{"formula": "In5P4As", "sg": "I-4m2", "xc": "LDA", "remark": "doubtful: it includes the strain energy of another functional's geometry", "ΔE_f [eV/atom]": -0.19}
{"formula": "YAlO3", "sg": "R-3c, No. 167", "case": "(11-20) surface, 10.5 Å thick film", "xc": "PBEsol", "electron affinity (EA) [eV]": 2.46}
{"formula": "CdInAlO4", "sg": "R3m, No. 160", "xc": "PBE+D3", "theoretical bandgap energy [eV]": 1.04}
{"formula": "MgCd2ZnS4", "sg": "P3m1, No. 156", "case": "neutral sulfur vacancy (next to 3 Cd and 1 Zn), simulation box of 32 atoms", "xc": "PBE", "theoretical max. energy gap near E_F [eV]": 1.586, "theoretical E_LUMO − E_HOMO [eV]": 1.586}
{"formula": "rocksalt ScS", "sg": "Fm-3m, No. 225", "case": "(110) surface, 3.6 Å thick film", "xc": "LDA", "E_vac − E_F [eV]": 3.37}
{"formula": "Al2PAs", "sg": "P-4m2, No. 115", "xc": "HSE06", "theoretical lowest direct bandgap [eV]": 2.212}
{"formula": "CoRhAl2", "sg": "P4/mmm", "xc": "PBE", "net magnetic moment μ [μB per atom]": 0.06}
{"formula": "WNi4", "sg": "I4/m", "case": "(110) surface, 4.0 Å film", "xc": "PBE", "E_vac − E_F [eV]": 4.42}
{"formula": "TaNbTe8", "sg": "P422, No. 89", "case": "(100) surface, 19.4 Å thick film", "xc": "PBE", "E_vac − E_F [eV]": 4.60}
{"formula": "Ge3SiO8", "sg": "Cmmm", "case": "Bi substituting for Ge (site 1 of 2), 1 in 6", "xc": "optB88-vdW", "remark": "doubtful", "theoretical max. energy gap near E_F [eV]": 0.249}
{"formula": "InGaSe2", "sg": "Cm, No. 8", "xc": "LDA", "remark": "doubtful: it includes the strain energy of another functional's geometry", "ΔE_f [eV/atom]": -0.52}
{"formula": "Bi13O20", "sg": "I23", "case": "neutral Bi vacancy (4-fold site), 33-atom cell", "xc": "MS2", "remark": "doubtful: the average over energy may be far from the value at the Fermi level itself, and can even change the other way", "near-Fermi-level density of states (DOS, window half-width ≈ 0.4 eV) [states/eV per atom]": 0.428}
{"formula": "ZrSn2S6", "case": "Sb substituting for Sn in a sheet, 1 in 6", "xc": "revPBE", "E_vac − E_F [eV]": 5.96}
{"formula": "PtPdGe2", "sg": "Pmc2_1, No. 26", "case": "(010) surface, 12.3 Å thick film", "xc": "PBEsol", "near-Fermi-level density of states (DOS, window half-width ≈ 0.2 eV) [states/eV per atom]": 0.479}
{"formula": "In2AsP", "sg": "P-4m2, No. 115", "xc": "PBE+D3(BJ)", "largest normal-mode wavenumber at the simulation cell's Brillouin-zone center [1/cm]": 307.9}
{"formula": "WTiO4", "sg": "Imm2", "case": "(100) surface, 4.0 Å film", "xc": "PBEsol", "electron affinity (EA) [eV]": 4.07}